Task: estimate the PBEsol on HSE06 geometries result for Li on Ga's site next to Ti on Ga's site in beta-Ga2O3 (C2/m) (charge +2, spin 3/2, on the Ga site with 4 O at a mean 1.84 Å and the Ga site with 6 O at a mean 2.00 Å, about Cs symmetry, nucleus: Ga with 6 O at 1.93 to 2.06 Å, 4.4 Å from the atom with the most spin, mean of 2 alike) (remark: the ground state is unsure; the sign means little, as η is near 1).
Answer: e²qQ/h for ⁶⁹Ga 10.6 MHz

Q: What does HSE give for Mg_Ga–Mg_Ga in GaN (charge -1, spin 1/2, about Cs symmetry, nucleus: Ga with 4 N at 1.93 to 1.96 Å, 4.96 Å from the atom with the most spin, mean of 2 alike)?
A: The e²qQ/h for ⁶⁹Ga is -5.73 MHz, the electric field gradient asymmetry parameter is 0.05, the Voronoi atomic spin population ρ is 0.001 electrons, the local p-channel spin population (PAW-sphere projection) is 0.001 electrons and the d-projected spin magnetization within the atom's PAW sphere is 0.001 electrons.